Crystal & Symmetry & Theory & Remark & Result \\
\hline
Cs3GaS3 & C2/m & DFT-HSE06 & - & calculated band gap 3.6 eV \\
TbSiBO5 & P21/c & DFT-r2SCAN & 4f moments left out & net moment 0.0 μB per atom \\